Computed values

1. Cu₄MgLi₇Ge₃Si(111) surface [P4̄2m]: r2SCAN+rVV10 surface energy 0.98 J/m2
2. Al₄AgK₃O₈(101) surface [P2₁/c]: r2SCAN+rVV10 surface energy 1.29 J/m2
3. TaNb2O6 [P42/mnm], (102) surface: r2SCAN surface energy 1.19 J/m2
4. Pd₂MgCa(331) surface [Fm3̄m]: r2SCAN surface energy 0.94 J/m2
5. In₂ZnGeN₄(110) surface [Pc]: r2SCAN+rVV10 (remark: may be polar) surface energy 1.77 J/m2
6. InAgGeSe₄(114) surface [I4̄]: r2SCAN+rVV10 surface energy 0.62 J/m2
7. vanadium dioxide(201) surface [C2/m]: r2SCAN surface energy 0.40 J/m2
8. Sn₃In₃Li₂(110) surface [Imm2]: r2SCAN surface energy 0.60 J/m2
9. Sr₅Ge₂N₆(100) surface [C2/c]: r2SCAN surface energy 0.78 J/m2
10. Ga₃AsS₃(010) surface [Cm]: r2SCAN+rVV10 surface energy 0.61 J/m2
11. V₄CAs₃(101̄1) surface [P6₃/mmc]: PBEsol surface energy 2.12 J/m2
12. Pb₃Sc(111) surface [Pm3̄m]: r2SCAN surface energy 0.31 J/m2
13. PdCa₂Na₇(101) surface [Cmcm]: r2SCAN surface energy 0.34 J/m2
14. 1T-molybdenum disulphide(101̄3) surface [P3̄m1]: r2SCAN+rVV10 (remark: perhaps lowered by a distortion) surface energy 0.29 J/m2
15. full-Heusler GaTaFe₂(331) surface: r2SCAN surface energy 2.40 J/m2
16. Tb4Ti3O12 [P-1], (011) surface: r2SCAN surface energy 1.35 J/m2